Formula & Space group & Theory & Elastic constant C11 [GPa] & Elastic constant C12 [GPa] & Elastic constant C13 [GPa] & Elastic constant C22 [GPa] & Elastic constant C23 [GPa] & Elastic constant C33 [GPa] \\
\hline
NaMo6Cl13 & P-1 & r2SCAN+U+rVV10 & 32.1 & 10.5 & 10.9 & 26.3 & 12.5 & 40.3 \\